Computed values

According to r2SCAN meta-GGA, Pt6SnTe (space group I4mm) has a formation energy from the elements of -0.19 eV atom⁻¹.

At the B3LYP level, LaCu16Zn8Ge7S31Cl (space group Cm) shows a formation energy from the elements of -0.66 eV atom⁻¹.

At the r2SCAN meta-GGA level, VWNi2B2 (space group Cm) shows a formation energy from the elements of -0.49 eV atom⁻¹.

At the r2SCAN meta-GGA level, Sr3Pt2 (space group R-3) shows a formation energy from the elements of -0.81 eV atom⁻¹.